Calculated properties

r²SCAN molecular dynamics gives one impact of a neutral 4 eV Xe atom on adsorbate-free Pt(111) (incident at 45° from the normal, on a line that passes 1.34 Å from Pt at the top and 1.03 Å from Pt at the top, slab at 0 K, depths below the host's highest atom, negative above it) (remark: one trajectory, not a mean) a distance from the projectile to the nearest atom at 1.3 fs of 4.44 angstrom, a distance from the projectile to the nearest atom at 27.2 fs of 3.95 angstrom, a distance from the projectile to the nearest atom at 53.6 fs of 3.48 angstrom, a distance from the projectile to the nearest atom at 80 fs of 3.08 angstrom, a distance from the projectile to the nearest atom at 107 fs of 2.79 angstrom and a distance from the projectile to the nearest atom at 136.1 fs of 2.64 angstrom.